amorphous InGaZnO4 quenched at 270 K/ps, O atom (bonded to 1 In and 3 Zn; 3.48 Å from the defect) at an O vacancy (charge 0; the missing O was bonded to 1 In and 2 Zn; nearest metals Zn at 1.4 Å, In at 1.7 Å, Zn at 1.8 Å, In at 3.2 Å and Zn at 3.5 Å) by DFT-r2SCAN (remark: not checked against measurements; a learned potential made the glass; the structure isn't a minimum in HSE06; with the core hole its sign may differ) -> initial-state O 1s core-level shift (CLS) from the mean O binding energy in the defect-free film 0.09 eV, initial-state chemical shift of the O 1s XPS binding energy from the same atom's defect-free value -0.13 eV